Computed values

formula, symmetry, case, functional, remark, result
Ca2Hf3O8, C2/m, -, PBEsol, -, static dielectric constant ε_0 15.5
orthorhombic Al3BP4, #38, -, LDA+SOC, -, computed energy band gap 0.88 eV
ScCu4Cd, F-43m, +1.2% biaxial strain in the (110) plane, r²SCAN+SOC, -, average volume per atom 14.5 Å³ per atom
trigonal BaLaNi2P2, #164, -, LDA, doubtful: it includes the strain energy of another functional's geometry, formation energy per atom -1.02 eV per atom